First-principles data

r2SCAN gives Al<sub>2</sub>InN<sub>3</sub> [No. 119] (+1.5% uniaxial strain along [110]) a lowest Γ-point phonon frequency excluding acoustic modes (imaginary reported as negative) of 162.8 1/cm, a directionally averaged lattice thermal conductivity κ<sub>L</sub> at room temperature of 94.34 W m⁻¹ K⁻¹, a κ<sub>L</sub> (⊥ c, 300 K) of 114.7 W m⁻¹ K⁻¹ and an orientation-averaged phonon thermal conductivity at room temperature for isotopically pure material of 94.95 W m⁻¹ K⁻¹.

PBEsol gives K<sub>2</sub>O<sub>4</sub>RbRe [No. 82] (at 5 GPa) an average volume per atom of 16.8 A^3/atom.

In the lab, unstrained NbSe2 (3R, R3m) shows a = 3.45 Å. In the lab, unstrained NbSe2 (P63/mmc) shows a density of 6.28 g/cm³. r2SCAN+D3(BJ) predicts that 3R-NbSe2 [R3m] (+1% biaxial strain in the (0001) plane) has an a-axis lattice constant of 3.493 Å, a cell parameter along the c axis of 19.07 Å, a mass per unit volume of 6.202 g/cm^3, a nearest-neighbor distance averaged over all atoms of 2.605 Å, a shortest Nb–X distance (X in the first shell) of 2.603 Å and a maximum first-shell Nb–neighbour separation r<sub>max</sub> of 2.609 Å.

rVV10 predicts that WMo3S8 [P-6m2] has a hole effective mass m<sub>h</sub>* harmonically averaged over directions of 0.789 m_0, a G<sub>VRH</sub> of 36.53 GPa, an E<sub>Hill</sub> of 90.60 GPa, a single-crystal elastic constant C11 of 211.2 GPa and a single-crystal elastic constant C12 of 54.56 GPa.